formula & system & theory & remark & length of the C–H bond [angstrom] & d(C–C) [angstrom] & length of the C–Ga bond [angstrom] & z coordinate relative to the highest non-hydrogen atom of the slab without adsorbate [angstrom] \\
\hline
Si(100)-(2×1), with one F on each dimer atom & C atom (in C4H10Ga; bonded to 2 H, C and Ga; one of 2 alike) of reacted GaEt3 (split into C4H10FGa (with F from the slab, with no bond to the surface) and C2H5 (on Si)), coverage 0.85 per nm² & r2SCAN+rVV10 & other products may be lower & 1.09 & 1.53 & 1.94 & 1.2 \\